gas-phase dissociative electron attachment e⁻ + CrCp(NH2) → CrCp⁻ + NH2
functional: PBE0-D3(BJ)//ωB97X-D3(BJ)
remark: not checked against measurements
thermodynamic threshold (T = 0 K): 2.73 eV

zinc telluride (ZnTe) in F-43m, chlorine on the tellurium sublattice at the Te-core 30° Shockley partial dislocation, 1/6⟨112⟩ Burgers vector, ⟨110⟩ line direction, (111) glide plane, lowest-energy core among those tried, defects 17.3 Å apart along the line
functional: r2SCAN
nearest-neighbour distance of Cl in the bulk, charge state +1: 2.60 Å
Lowdin charge of Cl, bulk defect in charge state +1: -0.66 e

aqueous cleavage of the Si-O bond of Si(OH)3-OB(OH)3⁻ (a cluster model of borosilicate glass) by F⁻ with NH4⁺, 1 M pre-complexed etchant, +3 explicit H2O, associative route
functional: ωB97M-V/SMD//B3LYP-D4
remark: this method missed its lab check
electronic energy of the post-reactive complex measured from the reactants at infinite separation: -41.8 kJ mol⁻¹

one W atom adsorbed on two Pt monolayers grown pseudomorphically on Ir(111)
functional: transition-state theory on r²SCAN+rVV10
remark: not checked against measurements; the added element's arrangement is assumed
jump rate per path along the easiest diffusion direction at 25 °C: 6.1e+09 s⁻¹
jump rate per path along the easiest diffusion direction at 100 °C: 2.3e+10 s⁻¹
jump rate per path along the easiest diffusion direction at 250 °C: 1e+11 s⁻¹

non-crystalline Ga-Zn oxide of metal composition Ga:Zn = 2:1, O atom (of a hydroxyl; neighbours Ga at 1.90 Å (which has 4 O), Ga at 1.93 Å (4 O); H at 1.000 Å; 1.0 Å from the defect) at interstitial H (charge +1; as a hydroxyl; nearest metals Ga at 2.4 Å, Zn at 2.5 Å, Ga at 2.5 Å, Ga at 2.6 Å and Zn at 3.3 Å)
functional: HSE06 on r²SCAN geometries
remark: such values missed their lab check; a learned potential made the glass
¹⁷O NMR quadrupolar coupling parameter C_Q: 6.63 MHz
electric-field-gradient (EFG) asymmetry η: 0.40

H-terminated Si(111) (apart from the reaction site), band of the B-H stretch of BH3 bonded to Si (the higher in wavenumber of 2 such; one mode per cell) at the reacting site after the step B2H6(g) → BH3* + BH3(g) (at two neighbouring top atoms (bare Si and bare Si)), in-plane cell area of 1.2 nm²
functional: rev-vdW-DF2
remark: the product may have lower forms
harmonic wavenumber: 2397 cm⁻¹

luzonite AlGa3As4, Au interstitial (Au_i), chemically ordered alloy
functional: DD-RSH-CAM
shortest Au–As separation, defect charge +1: 2.53 Å
shortest Au–As separation, defect charge -1: 2.42 Å

gas-phase dissociative electron attachment e⁻ + La(SMe)3 → La(SMe)2⁻ (rearranged) + SMe
functional: CCSD(T)//ωB97X-D3(BJ)
remark: not checked against measurements
thermodynamic threshold (T = 0 K): 2.74 eV

Cu2O(111) (clean surface), C atom (in C3H9Si; bonded to 3 H and Si; one of 3 alike) of reacted SiHMe3 (split into C3H9Si (on O) and OH (with O from the slab, with no bond to the surface)), θ = 0.81 nm⁻²
functional: PBEsol ΔSCF on r²SCAN+rVV10 geometries
remark: not checked against measurements; another termination may be more stable; the surface is metastable, as it has a lower form; includes a rearrangement of the slab; other products may be lower
core-level C 1s binding-energy shift (relative to C bonded to 3 H and Si in gaseous SiHMe3): -0.53 eV

B1-phase Al0.75Sc0.25N with Zn occupying 8.33% and Zr occupying 8.33% of cation sites, zero stress, one Al28Sc12Zr4Zn4N48 special quasirandom structure (SQS)
functional: r2SCAN
remark: not checked against measurements
a lattice parameter: 4.257 Å

HfO2 (polar orthorhombic Pca2₁) doped with Ca on 6.25% of the cation sublattice and charge-balanced by vacancies on 3.12% of O sites, film orientation (111), biaxial strain +2%, one Hf30Ca2O62 SQS, switching path: uniform, polar ↔ spacer layer swap
functional: PBEsol
remark: the same calculation in r2SCAN+rVV10 missed its lab check; real films switch at far lower fields
ideal coercive field from the steepest point of the switching energy profile, forward: 7.4 MV/cm
intrinsic coercive field for backward switching, from the steepest slope of the energy path: 5.0 MV/cm

α-cristobalite SiO2(101) with 4.9 single silanols per nm², band of the O-H stretch of OH bonded to Hf and Si (one mode per cell) at the reacting site before the step Hf-O-H* + GaMe3 → Hf-O-GaMe2* + CH4 (earlier: HfCl4 binds at O-H and loses Cl as HCl, then H2O replaces the grafted group's Cl with OH, releasing HCl (three times)), 1.6 nm² cell
functional: r²SCAN+rVV10
remark: such values missed their lab check in r2SCAN+rVV10
harmonic wavenumber: 3693 cm⁻¹
anharmonic vibrational frequency in the Morse approximation: 3501 cm⁻¹
ω_harm (D in place of H): 2688 cm⁻¹

the reaction CCHCH2CHCCH2CH2CO* + O* → CCHCH2CHCCHCH2CO* + OH* on Pt(111)
functional: rev-vdW-DF2
C-H separation at the saddle point for the dissociating bond: 1.47 Å
forming H-O bond distance at the TS: 1.23 Å
magnitude of the imaginary vibrational wavenumber at the saddle point, slab kept rigid: 1509 cm⁻¹
q_Bader(ads) at the TS: -0.75 e
ZPE correction to Ea,fwd: -0.18 eV

hafnium zirconate (HfZrO4) in Pc, Zn at the Hf position (Zn_Hf), spin magnetic moments of 0 and 1 μB in charge states 0 and -1, respectively
functional: DD-r²SCAN
remark: one charge is never the lowest (negative U)
mass-weighted atomic displacement between the relaxed 0 and -1 charge states: 6.19 amu^½ Å
max. atomic displacement, 0/-1: 1.04 Å

A-type lanthanum(III) oxide, vacancy-N pair (V_La–N_O), charge -3, spin 1/2, on the O site with 6 La at a mean 2.73 Å, about C1 symmetry, nucleus: La with 6 O at 2.28 to 2.84 Å and 1 N at 2.73 Å, 2.73 Å from the atom with the most spin, mean of 2 alike
functional: HSE06
spin-up minus spin-down electron count in the atom's Voronoi cell: -0.002 electrons
d-projected spin magnetization within the atom's PAW sphere: -0.003 electrons

monoclinic hafnium dioxide, W-Ca pair (W_Hf–Ca_Hf), charge -2, spin 1, about C1 symmetry, nucleus: W with 7 O at 1.97 to 2.21 Å, part of the defect and with the most spin
functional: DD-PBE0 on HSE06 geometries
spin-up minus spin-down electron count in the atom's Voronoi cell: 1.481 electrons